Simulation summary

BH-covered Rh(100) (surface cell area 1.16 nm²) was studied in RPBE//rev-vdW-DF2, where its ΔEf per adsorbate at 0.9 nm^-2 vs. BH3(g) and H2(g), mean equals -2.07 eV, its ΔEf per adsorbate at 2.6 nm^-2 vs. BH3(g) and H2(g), mean equals -2.02 eV, its ΔEf per adsorbate at 5.2 nm^-2 vs. BH3(g) and H2(g), mean equals -1.98 eV, its ΔEf per adsorbate at 7.7 nm^-2 vs. BH3(g) and H2(g), mean equals -1.92 eV, its ΔEf per adsorbate at 10.3 nm^-2 vs. BH3(g) and H2(g), mean equals -1.82 eV and its ΔEf per adsorbate at 13.8 nm^-2 vs. BH3(g) and H2(g), mean equals -1.72 eV. an adlayer of Cp on Al/Cu-terminated θ-CuAl2(101) (1.41 nm² cell) was studied in r2SCAN+rVV10//rev-vdW-DF2 (remark: not checked against measurements; the surface itself rearranges), where its ΔEf per adsorbate at 5.0 nm^-2 vs. CH4(g) and H2(g), mean equals 6.49 eV. Within r2SCAN+rVV10//rev-vdW-DF2, an adlayer of acac on Al/Cu-terminated η2-CuAl(001) (axes b < c < a) (1.23 nm² cell, acac: acetylacetonate) (remark: not checked against measurements) is found to have an average formation energy per adsorbate at a coverage of 0.8 nm⁻², relative to gas-phase CH4, H2O and H2 of 3.45 eV, an average formation energy per adsorbate at a coverage of 1.6 nm⁻², relative to gas-phase CH4, H2O and H2 of 3.47 eV, an average formation energy per adsorbate at a coverage of 2.4 nm⁻², relative to gas-phase CH4, H2O and H2 of 3.49 eV, an average formation energy per adsorbate at a coverage of 3.2 nm⁻², relative to gas-phase CH4, H2O and H2 of 3.69 eV and an average formation energy per adsorbate at a coverage of 4.1 nm⁻², relative to gas-phase CH4, H2O and H2 of 4.07 eV. Within r2SCAN+rVV10//rev-vdW-DF2, an adlayer of CH3CH(CH2)CH3 on Al-terminated D023-ZrAl3(110) (surface cell area 1.47 nm²) (remark: not checked against measurements) is found to have a ΔEf per adsorbate at 4.8 nm^-2 vs. CH4(g) and H2(g), mean of 2.52 eV and a ΔEf per adsorbate at 5.4 nm^-2 vs. CH4(g) and H2(g), mean of 2.77 eV.